First-principles data

[DFT (r2SCAN)] cubic RuTaP in No. 216: mean atomic volume = 16.4 Å3/atom
[PBE0] tetragonal Hf3Zn3LuF21 in No. 90: magnetic moment per atom = 0.00 Bohr magnetons per atom
[r²SCAN's bands fitted to HSE06's (with spin-orbit coupling)] cubic IrSbTe in No. 198, temperature: 900, bands: hse06, carriers: holes, doping: 19: E_CBM − E_VBM of the bands used (HSE06+SOC) = 1.22 eV
[r²SCAN with the coupling to phonons] tetragonal Sc4BC4 in No. 139, spin-orbit: if heavy: linear specific heat coefficient γel (r2SCAN, incl. any SOC correction) = 5.26 mJ/(mol K²)
[DFT (r2SCAN)] cubic BeNiP in No. 216: shear modulus of elasticity = 21.2 GPa, tensile modulus = 61 GPa
[DD-r²SCANH with spin-orbit coupling] orthorhombic SnCs5P3 in No. 62: calculated bandgap = 2.01 eV
[DFT (r2SCAN)] monoclinic Pt3NiSi4 in No. 11: magnetic moment per atom = 0.00 Bohr magnetons per atom
[HSEsol] tetragonal BN in No. 132: formation energy = -0.48 eV atom⁻¹; vs measured: BN (phase not stated): formation enthalpy -60.1 kcal/mol (298 K, mean of calorimetric and equilibrium measurements)
[r²SCAN+rVV10] Ag2CuAsSe4 in I-4, (121) surface: surface energy = 0.47 J/m2
[DFT (r2SCAN)] monoclinic InSe in C2/m, carriers: electrons, per-atom: 0.05: SC transition temperature (r2SCAN, electron-doped, 0.05 e⁻/atom) = 1.3 K, superconducting Tc from an anisotropic r2SCAN calculation with 0.05 extra electrons/atom = 1.5 K, e-ph coupling parameter for 0.05 excess electrons per atom using the r²SCAN functional = 0.57, α²F-weighted log-average phonon energy from r2SCAN with 0.05 excess electrons per atom = 6.7 meV
[DD-RSH-CAM with spin-orbit coupling] rhombohedral SnTiCl6 in No. 146: calculated bandgap = 2.62 eV
[DFT (r2SCAN)] TiO2 in Pbcn, (012) surface (remark: perhaps lowered by a distortion): surface energy = 1.27 J/m2; vs measured: TiO2 (rutile, P42/mnm): mean surface energy 2.2 J/m² (calorimetry)
[r²SCAN+rVV10] Li7Cu3AlGe4 in P-43m: crystallographic density Dx = 4.46 g/cm³, formation energy ΔEcp relative to the most competing phases = 8 meV/atom, atomization energy per atom = 3.24 eV atom⁻¹, total DOS at the Fermi energy = 0.25 per eV per atom
[DFT (r2SCAN)] orthorhombic NbTa2B2 in No. 65, (061)-oriented surface: surface energy = 3.33 J/m2
[DFT (r2SCAN)] monoclinic SrLaO4 in No. 8 (remark: the magnetic order is undecided): maximum on-site magnetic moment = 0.31 μ_B, μ0M = 0.12 T, FM stabilisation energy against the most favourable competing order = 0.0 meV per magnetic atom
[DFT (r2SCAN)] orthorhombic AuSr2Si3 in No. 51: bulk modulus B = 70 GPa
[DFT (r2SCAN)] orthorhombic Os2ReZr6 in No. 63, (021)-oriented surface: electron work function = 3.34 eV
[r²SCAN+U] triclinic V2TiO7 in No. 2: magnetic moment per atom = 0.00 Bohr magnetons per atom
[DFT (r2SCAN)] tetragonal HfScN2 in No. 141: ρph(300 K) along the best-conducting direction (r2SCAN) = 10.59 μΩ·cm
[MPB, on r²SCAN+rVV10 with the gap of HSE06] monoclinic SnHf4Pt5S20 in No. 10: min. pitch of two adjacent waveguides operating at 1310 nm = 855 nm
[DFT (r2SCAN)] Nb4Mo2C5 in C2/m, (10-1) surface: electron work function = 3.92 eV
[vdW-DF-cx] trigonal BiPb5Te6 in No. 164: mean atomic volume = 33.6 Å3/atom
[DFT (PBEsol)] orthorhombic SnPbCaTe3 in No. 44, temperature: 300: lattice thermal conductivity κl parallel to c at T = 300 K from Boltzmann transport calculations with the PBEsol functional = 1.20 W/m·K
[r²SCAN+rVV10] triclinic Ta13RhO34 in No. 1: calculated bandgap = 2.04 eV